Simulation summary

formula	space group	system	method	result
(100)-oriented HfSiO4 surface	P-421m	4.5 Å thick film	GGA-PBEsol	CBM depth below vacuum 3.35 eV
(001)-oriented CrB-type YbSi surface	Cmcm	15.3 Å thick film	PET-OMat-S (machine-learned potential)	surface energy per unit area 1.25 J/m²